{"formula": "α-cristobalite SiO2(101) surface with 4.9 single silanol groups/nm²", "case": "reaction O-H* + Al(OMe)3 → O-Al(OMe)2* + MeOH (first ligand exchange), 1.63 nm² cell", "xc": "transition-state theory on rev-vdW-DF2//r²SCAN+rVV10", "remark": "r2SCAN+rVV10 missed its lab check on barriers; the products lie above the transition state", "log10 of the rate constant of crossing the barrier in s⁻¹ (from the adsorbed state, 100 °C)": 11.0, "log10 of the rate constant of crossing the barrier in s⁻¹ (from the adsorbed state, 200 °C)": 11.0, "log10 of the rate constant of crossing the barrier in s⁻¹ (from the adsorbed state, 300 °C)": 11.0, "log10 of the rate constant of crossing the barrier in s⁻¹ (from the adsorbed state, 400 °C)": 11.1}